First-principles data

compound & space group & system & method & net magnetic moment μ [μB/atom] \\
\hline
Pb$_{5}$ZrCr$_{4}$O$_{15}$ & Cmm2 & - & PBE+U & 0.00 \\
MnFe$_{5}$Ni$_{6}$ & P4/mmm & - & PBE & 1.50 \\
theophrastite (H$_{2}$NiO$_{2}$) & - & relaxed from C2/m & r²SCAN+rVV10 & 0.40 \\
FeZnSSe & Cm & at the lattice parameters of MnZnSSe & PBEsol & 0.00 \\